Computed values

low-density non-crystalline InGaZnO₄ (mass density 5.24 g/cm³), hydroxyl's O at interstitial H (charge -1; with two electrons trapped on metals)
functional: HSE06 ΔSCF on r2SCAN geometries
remark: a learned potential made the glass; some sites may ionize in a larger cell; some sites aren't minima in HSE06; most sites include a lasting rearrangement of the glass; most sites are probably less stable than at charge +1
1σ scatter in ΔE_B(O 1s) over 32 sites: 0.43 eV